Calculated properties

Q: What does DFT (r2SCAN) give for Ni4Co3In3 [P2/m]?
A: The mean distance from Co to its 6 nearest neighbours is 2.540 Å.